With rev-vdW-DF2 on r2SCAN+rVV10 geometries, we obtain for the reaction Ta-N + HBr → Ta-Br + H-N of one molecule with one Ta-N bond in glassy Ta3N5 (lowest found in a search over such bonds) (remark: the same calculation in r2SCAN+rVV10 missed its lab check on reaction energies; a learned potential made the glass; the search is unsure in glasses with a metal; the attacked bond doesn't fully break) a reaction energy ΔE referenced to the isolated molecule and the bare glass, negative if favorable of -0.65 eV.

With r2SCAN on r2SCAN+rVV10 geometries, we obtain for the reaction Zn-O + CH3OH → Zn-OCH3 + H-O of one molecule with one Zn-O bond in glassy InGaZnO4 (at one 2.01 Å bond picked as typical, with the attacked Zn bonded to 4 O, and the leaving O to 2 Zn and 2 In at angles of 107°, 118° and 127° to the bond) (remark: the same calculation in r2SCAN+rVV10 missed its lab check on reaction energies; a learned potential made the glass; other bonds change too; the search is unsure in glasses with a metal; the molecule falls apart with no barrier; includes a lasting rearrangement of the glass) a reaction energy ΔE referenced to the isolated molecule and the bare glass, negative if favorable of 2.32 eV.

With HSE, we obtain for an O atom (bonded to 1 H at 1.02 Å, 1 Si at 1.67 Å and 1 In at 2.20 Å; bonded to the added H; 1.7 Å into the amorphous SiO2 from the interface) at an O vacancy with added H (charge +1; 1.3 Å into the amorphous SiO2 from the interface) in a stack of bilayer of a-SiO2 on top of a-InGaZnO4 (remark: one small model of the interface; includes a wider rearrangement of the stack; atoms move off their sites; the passivant doesn't stay bonded at the defect; a lower structure may be missing) an IAO partial charge on O in the ground state of -0.81 e.

Calculations on substitutional gold adjacent to substitutional nitrogen in diamond cubic Si (net spin 1 μB at charge +1 and 2 μB at charge 0) with HISS (remark: the spin is unsure; this method missed its lab check) yield a donor level (+1/0) above Ev of 0.27 eV and a donor level (+1/0) below Ec of 1.16 eV.

With HSE06 on r2SCAN geometries, we obtain for an O atom (bonded to 2 Ga and 2 Zn at 1.89 to 2.27 Å) in Ga-Zn-O in the amorphous phase (Ga:Zn at. ratio 1:2) (defect-free, quenched sample 3) (remark: such values missed their lab check; a learned potential made the glass) an oxygen-17 quadrupolar coupling C_Q of -2.80 MHz.

With LAK on r2SCAN geometries, we obtain for an O atom (bonded to 3 Ga; 2.79 Å from the defect) at an O vacancy holding one H (charge +1; as H on metal; the missing O was bonded to 3 Ga; nearest metals Ga at 1.6 Å, Ga at 1.9 Å, Ga at 2.3 Å, Ga at 3.2 Å and Ga at 3.6 Å) in Ga-Zn-O in the amorphous phase (Ga:Zn at. ratio 5:1) (remark: such values missed their lab check; a learned potential made the glass; includes a lasting rearrangement of the glass) an oxygen-17 quadrupolar coupling C_Q of 5.44 MHz.

With optB88-vdW//rev-vdW-DF2, we obtain for Si2H6 on F/Mo(321) at an F precoverage of 10.8 atoms/nm² (1.11 nm² cell) (remark: a rough estimate, and no saddle; the path's top lies elsewhere) a penetration energy of the molecule through the preadsorbed layer vs. gas phase of 0.46 eV.

Calculations on cobalt diffusion by exchange with a vacancy in RhSi (Pnma) (on Si's site, paired with a vacancy of Si, axes b < a < c) with r²SCAN (remark: not checked against measurements) yield a binding energy of the solute–vacancy pair (positive values mean binding) of 0.18 eV.

With PBEsol on HSE06 geometries, we obtain for yttrium at the aluminum position adjacent to zinc at the aluminum position in α-Al2O3 (charge +1, spin 1, about C1 symmetry, nucleus: O with 3 Al at 1.89 to 1.96 Å, 2.79 Å from the atom with the most spin) an isotropic ¹⁷O hyperfine constant A_iso of -15.1 MHz, a uniaxial hyperfine constant b of the oxygen-17 nucleus (A∥ = a + 2b) of -41.2 MHz, a quadrupolar coupling constant χ of oxygen-17 of -7.31 MHz and a Voronoi spin population of the atom of 0.527 electrons.

Calculations on F on O's site in amorphous In-Ga-Zn oxide (In:Ga:Zn = 3:1:2) (at an O site originally bonded to Zn at 1.94 Å, Ga at 1.95 Å, Zn at 2.06 Å, In at 2.24 Å) with HISS (remark: a learned potential made the glass; not checked against measurements; one site in one model; one of its charges may have a lower form; may include the glass's own relaxation; includes a lasting rearrangement of the glass) yield a transition level (+1/-1) below Ec of -1.62 eV.

Calculations on a Si atom (in H8NSi3; bonded to 2 H and N, and to O of the surface) of reacted trisilylamine (split into H8NSi3 (on Ga and O) and H (on Ga)) on bare β-Ga2O3(010) (coverage 0.73 per nm²) with HSE06 ΔSCF on r2SCAN+rVV10 geometries (remark: its lab check passed, but had no case like this; the surface is metastable, as it has a lower form; other products may be lower) yield an EB(Si 2p3/2) (adsorbate-free surface E_vac = 0, calibrated to one experimental line) of 107.99 eV.

With r2SCAN ΔSCF, we obtain for hafnium at the zirconium position adjacent to an interstitial hydrogen atom in baddeleyite (ZrO2) (charge -1, atom: Hf with 7 O at 2.05 to 2.24 Å, part of the defect) (remark: such values missed their lab check, which had only other elements; the frozen core may make Hf's shifts 10 to 20% too large) a Hf 4f BE shift referenced to the hafnium-on-zirconium defect with charge 0 of -0.41 eV, a Hf 4f initial-state CLS vs. Hf_Zr (q = 0) of -0.40 eV and a final-state relaxation contribution to the Hf 4f BE shift (reference: Hf on the Zr sublattice at charge 0) of -0.01 eV.